DFT results

* aqueous [In(C10H13N2O8)(H2O)], capped trigonal prismatic, singlet, ligand bound by 2 amine N and 4 carboxyl O, protonated at carboxyl O; ligand, in any protonation state: ethylenediaminetetraacetate: B3LYP-D4/C-PCM with 12 explicit outer waters average In–O(carboxyl) bond length 2.233 angstrom, mean indium–amine nitrogen bond length 2.402 angstrom, mean In–O(water) bond distance 2.204 angstrom, n_HB donated to outer-shell waters 3, count of accepted hydrogen bonds from outer-sphere water 5